DFT results

1. Ca2Co2N3 in C2/m, monoclinic: DFT-r2SCAN calculated band gap 0.00 eV
2. VPtSe2Te2 in P-3m1, trigonal: LDA (VWN) mean density of states in a window of roughly ±0.2 eV centred on EF 0.574 states/eV per atom, DOS spin polarization near EF 36.72 %, maximum atom-resolved spin moment 1.044 Bohr magnetons
3. SrAgGa3 in I4mm, tetragonal: DFT-PBEsol ρ 6.446 g/cm3, mean nearest-neighbour distance 2.739 angstrom, lattice constant a 4.313 angstrom, c-axis lattice parameter 11.21 angstrom, average distance from the Sr site to its 16 nearest neighbors 3.423 angstrom
4. Sr2Y2O5 in P4/mmm, tetragonal: DFT-PBEsol median optical transition energy 7.502 eV
5. Bi2Sb2STe5 in P2/m, monoclinic: DFT-r2SCAN calculated band gap 0.31 eV
6. MgRh6Ni in C2/m: DFT (LDA) (remark: doubtful: it includes the strain energy of another functional's geometry) formation energy from the elements -0.07 eV atom⁻¹
7. Cd5Mg2Te7 in R3m, rhombohedral, -2.4% uniaxial strain parallel to [0001]: M05-2X calculated minimum direct energy gap 4.041 eV
8. C4H9NO4Se in Pc, monoclinic, pressure: 4.5 GPa: DFT (LDA) hole conductivity effective mass (directional harmonic mean) 1.358 m₀
9. TlCu2InCl6 in R-3, rhombohedral, -1.5% uniaxial strain parallel to [11-20]: PET-OMat-S (machine-learned potential) mean atomic volume 28.7 Å3/atom
10. C3S8 in P-1, triclinic: PET-OMat-S+D3(BJ) (machine-learned potential) lowest optical-branch frequency at the BZ center (negative for an imaginary mode) 33.66 1/cm
11. Zn5Te2SSe2 in P1, triclinic, 67% unlike-species pairs, P1 ordering: DFT-r2SCAN lattice constant a 5.786 angstrom, unit-cell parameter b 7.086 angstrom, c-axis lattice parameter 7.086 angstrom, ρ 5.295 g/cm3, mean nearest-neighbour distance 2.440 angstrom
12. MnCo2Ni9 in P4/mmm, at 4 GPa: DFT-PBEsol mean atomic volume 10.4 Å3/atom
13. HgZn3S3Te in R3m, on the lattice of PbZn3S3Te: DFT-r2SCAN mean nearest-neighbour distance 2.491 angstrom, average distance from the Hg site to its 4 nearest neighbors 2.800 angstrom
14. SnCd2S2Se in I4mm, tetragonal, -0.75% (110) biaxial strain: DFT-r2SCAN lattice constant a 4.001 angstrom, c-axis lattice parameter 16.78 angstrom, ρ 6.016 g/cm3, mean nearest-neighbour distance 2.725 angstrom, shortest Sn nearest-neighbour distance 2.719 angstrom, first-shell Sn bond distance (max.) 2.996 angstrom
15. HfPd9Ga2 in P4/mmm: DFT (LDA) calculated band gap 0.00 eV
16. V2MoSe6 in P-6m2, +2% uniaxial strain along [11-20], other dimensions held: PBEsol+DMFT maximum dynamically screened moment of a d shell in the paramagnetic state 0.614 Bohr magnetons, largest instantaneous d-shell magnetic moment 1.875 Bohr magnetons, mass enhancement factor 1.651
17. BaIrPb in P4/nmm, tetragonal: SOGGA mean atomic volume 27.9 Å3/atom
18. Fe13CoIr2 in P4/mmm, tetragonal: HSE03 net spin moment 2.64 μ_B/atom
19. Ga3AlPAs3 in P3m1, trigonal: DFT-r2SCAN mean atomic volume 22.1 Å3/atom
20. CoPt3Ni12 in P4/mmm, tetragonal: PET-OMat-S (machine-learned potential) mean atomic volume 11.8 Å3/atom
21. CrSeBr in C2/m, monoclinic, magnetic ordering: UUD: r2SCAN+rVV10 calculated band gap 1.50 eV
22. SnSi4 in Imm2, orthorhombic: DFT-PBEsol mean atomic volume 22.5 Å3/atom
23. Sc2MnCuC in P4/mmm, tetragonal: DFT-r2SCAN (remark: not the ground state) net spin moment 0.59 μ_B/atom
24. BiSb3SeTe5, sheet, +1% uniaxial strain in its plane, at right angles to a shortest lattice vector: DFT-PBEsol (remark: doubtful) electron affinity χ 4.38 eV
25. C3H3N7S3 in P-1, triclinic, pressure: 1.5 GPa: r2SCAN+D3(BJ) (remark: doubtful: the cell isn't fully relaxed) mean atomic volume 12.4 Å3/atom
26. Cs2ZnGeSe4 in P4/nbm, tetragonal: DFT-PBEsol electron effective mass 0.54 m₀
27. LaGaH6 in R-3m, rhombohedral: DFT-HSE06 calculated band gap 0.36 eV
28. AuMg5Ga4 in R-3m, rhombohedral: DFT-PBEsol formation energy from the elements -0.16 eV atom⁻¹
29. Hf2PtS6 in C2/m, at 6 GPa: HISS calculated band gap 1.69 eV
30. CuGaSb in I4mm, tetragonal: RPA@r2SCAN formation energy from the elements 0.20 eV atom⁻¹
31. NbSi2C3 in P3m1, at 6 GPa: MACE-MPA-0 (machine-learned potential) mean atomic volume 11.4 Å3/atom
32. Ir2Bi5O12 in C2/m, monoclinic, under +2.25% shear between [001] and [010]: vdW-DF3-opt2 calculated band gap 0.00 eV